Computed values

crystal; space group; theory; reflectance at 450 nm [%]; reflectance at 550 nm [%]; reflectance at 633 nm [%]; reflectance at 650 nm [%]
Zn3Ga2Al; P63/mmc; r2SCAN; 92; 93; 94; 94
Th4Pt3Au; Imm2; r2SCAN; 40; 55; 58; 58
Pd3Au2Bi2; C2/m; r2SCAN; 57; 58; 60; 60
NbCo2Ir; P4/mmm; r2SCAN; 66; 66; 65; 65